* rhombohedral ordered Mg0.75Zn0.25Se in R-3m, at 2.5 GPa: HSE06 computed band gap Eg 1.8 eV